Calculated properties

Mn2AlO6 [P42/mnm] by DFT (r2SCAN) (remark: the magnetic order is undecided) → maximum local magnetic moment 2.27 Bohr magnetons, net magnetization 0.00 T, absolute spin polarisation at the Fermi level 0.00 %, energy by which FM order is favored over the best competing order -3 meV per magnetic atom
MnRuGa2 [I4/mmm, no. 139] by DFT (r2SCAN) → maximum local magnetic moment 3.69 Bohr magnetons, net magnetization 0.00 T, absolute spin polarisation at the Fermi level 0.00 %, energy by which FM order is favored over the best competing order -74.1 meV per magnetic atom
W2CoSn [P4/nmm, no. 129] by DFT (r2SCAN) → maximum local magnetic moment 1.38 Bohr magnetons, net magnetization 0.25 T, absolute spin polarisation at the Fermi level 33 %, energy by which FM order is favored over the best competing order 24 meV per magnetic atom
LuPuO4 [I41/amd, no. 141] by DFT (r2SCAN) → maximum local magnetic moment 2.92 Bohr magnetons, net magnetization 0.48 T, energy by which FM order is favored over the best competing order 9 meV per magnetic atom
LiCaMgPd13Si2 [P4mm, no. 99] by DFT (r2SCAN) (remark: the magnetic order is undecided) → maximum local magnetic moment 0.13 Bohr magnetons, net magnetization 0.00 T, absolute spin polarisation at the Fermi level 0.00 %, energy by which FM order is favored over the best competing order -1 meV per magnetic atom
In2Ru2O7 [Fd-3m, no. 227] by DFT (r2SCAN) (remark: the magnetic order is undecided) → maximum local magnetic moment 1.17 Bohr magnetons, net magnetization 0.00 T
K2Li3MnO4 [P-1] by r²SCAN+U → maximum local magnetic moment 3.13 Bohr magnetons, net magnetization 0.00 T, energy by which FM order is favored over the best competing order -5.8 meV per magnetic atom
ordered Rb0.5K0.5Sc9Zr4O2 [Pmm2, no. 25] by DFT (r2SCAN) (remark: the magnetic order is undecided) → maximum local magnetic moment 0.50 Bohr magnetons, net magnetization 0.10 T, absolute spin polarisation at the Fermi level 17 %, energy by which FM order is favored over the best competing order 0.0 meV per magnetic atom
Mn2GaO6 [Pnma, no. 62] by DFT (r2SCAN) → maximum local magnetic moment 2.34 Bohr magnetons, net magnetization 0.64 T, absolute spin polarisation at the Fermi level 100 %, energy by which FM order is favored over the best competing order 6 meV per magnetic atom
EuCu11SiO4(PO4)3 [Cm, no. 8] by DFT (r2SCAN) (remark: the magnetic order is undecided) → maximum local magnetic moment 6.59 Bohr magnetons, net magnetization 0.20 T, energy by which FM order is favored over the best competing order -1 meV per magnetic atom
Na3Ti6O14 [Pm, no. 6] by DFT (r2SCAN) (remark: the magnetic order is undecided) → maximum local magnetic moment 0.66 Bohr magnetons, net magnetization 0.04 T, energy by which FM order is favored over the best competing order -0.1 meV per magnetic atom
kagome FeSn [P6/mmm, no. 191] by DFT (r2SCAN) → maximum local magnetic moment 2.60 Bohr magnetons, net magnetization 0.76 T, absolute spin polarisation at the Fermi level 7 %, energy by which FM order is favored over the best competing order 13 meV per magnetic atom [experiment: ordered moment = 1.5 μB (B35, for Fe, 77 K)]
Hf2CuAu3 [P4/nmm] by DFT (r2SCAN) (remark: the magnetic order is undecided) → maximum local magnetic moment 0.10 Bohr magnetons, net magnetization 0.04 T, absolute spin polarisation at the Fermi level 22 %
Nb3CN4 [P42/n, no. 86] by DFT (r2SCAN) (remark: the magnetic order is undecided) → maximum local magnetic moment 0.35 Bohr magnetons, net magnetization 0.10 T, absolute spin polarisation at the Fermi level 30 %, energy by which FM order is favored over the best competing order 2 meV per magnetic atom
2Ha-TaSe2 by r²SCAN+rVV10 → maximum local magnetic moment 0.40 Bohr magnetons, net magnetization 0.00 T, energy by which FM order is favored over the best competing order -23 meV per magnetic atom
Ni8PtGa18S36 [C2/m, no. 12] by r²SCAN+rVV10 → maximum local magnetic moment 1.41 Bohr magnetons, net magnetization 0.00 T, energy by which FM order is favored over the best competing order -14 meV per magnetic atom
NaCo8Al6Sb2 [P4/mmm, no. 123] by DFT (r2SCAN) → maximum local magnetic moment 0.76 Bohr magnetons, net magnetization 0.00 T, absolute spin polarisation at the Fermi level 0.00 %, energy by which FM order is favored over the best competing order -11 meV per magnetic atom
Sr2Hf3Zn7 [R-3m] by r²SCAN+rVV10 (remark: the magnetic order is undecided) → maximum local magnetic moment 0.04 Bohr magnetons, net magnetization 0.01 T, absolute spin polarisation at the Fermi level 4 %
Cu3VO4 [Pnnm, no. 58] by r²SCAN+U → maximum local magnetic moment 0.90 Bohr magnetons, net magnetization 0.00 T, energy by which FM order is favored over the best competing order -4 meV per magnetic atom
VGaGe [Fdd2, no. 43] by DFT (r2SCAN) → maximum local magnetic moment 1.06 Bohr magnetons, net magnetization 0.00 T, absolute spin polarisation at the Fermi level 0.00 %, energy by which FM order is favored over the best competing order -18 meV per magnetic atom
Y12Ta2WTcO28 [P2, no. 3] by DFT (r2SCAN) → maximum local magnetic moment 1.70 Bohr magnetons, net magnetization 0.00 T, energy by which FM order is favored over the best competing order -3 meV per magnetic atom
Rb2CoWTe2O12 [C2/m, no. 12] by r²SCAN+U → maximum local magnetic moment 0.95 Bohr magnetons, net magnetization 0.00 T, energy by which FM order is favored over the best competing order -1 meV per magnetic atom
Ba2Ti5O9 [P4/mmm, no. 123] by DFT (r2SCAN) (remark: the magnetic order is undecided) → maximum local magnetic moment 0.35 Bohr magnetons, net magnetization 0.02 T, absolute spin polarisation at the Fermi level 37 %, energy by which FM order is favored over the best competing order -4 meV per magnetic atom
Gd2S3 [Pnma, no. 62] by hybrid DFT (HSE06) → maximum local magnetic moment 6.99 Bohr magnetons, net magnetization 0.00 T, energy by which FM order is favored over the best competing order -2 meV per magnetic atom